{"compound": "C", "space_group": "Fd3̄m, no. 227", "system": "S(C)–Si(C) complex, charge -1, spin 1/2, about Cs symmetry, nucleus: C with 3 C at 1.50 Å and 1 S at 1.97 Å, with the most spin", "method": "r²SCAN on HSE06 geometries", "remark": "in a test radical the isotropic part was over 25% off the all-electron value", "isotropic ¹³C hyperfine coupling constant [MHz]": 219, "dipolar ¹³C hyperfine coupling constant T (A∥ = a_iso + 2T) [MHz]": 40.6}
{"compound": "3C-SiC", "space_group": "F-43m", "system": "Ga on Si's site, 3C polytype, charge 0, spin 1/2, about C3v symmetry, nucleus: C with 3 Si at 1.86 Å and 1 Ga at 2.11 Å, with the most spin", "method": "PBEsol on HSE06 geometries", "isotropic ¹³C hyperfine coupling constant [MHz]": 12.2, "dipolar ¹³C hyperfine coupling constant T (A∥ = a_iso + 2T) [MHz]": 16.7, "spin-up minus spin-down electron count in the atom's Voronoi cell [electrons]": 0.174}